an α-In2Se3-type monolayer of In2S3 at the transition state of uniform reversal with its dipole like the polar form's, the polar form is taken with its fourfold metal below and sixfold above, in an applied vertical field D/ε0, positive upward, atoms held fixed / LDA (remark: not checked against measurements) / E_rel w.r.t. the polar form at an E-field of -2 V/nm: 66.04 meV per 5-atom cell / E_rel w.r.t. the polar form at an E-field of -1 V/nm: 46.60 meV per 5-atom cell / E_rel w.r.t. the polar form at an E-field of -0.4 V/nm: 34.96 meV per 5-atom cell / E_rel w.r.t. the polar form at an E-field of 0 V/nm: 27.21 meV per 5-atom cell / E_rel w.r.t. the polar form at an E-field of 0.4 V/nm: 19.48 meV per 5-atom cell / E_rel w.r.t. the polar form at an E-field of 1 V/nm: 7.9 meV per 5-atom cell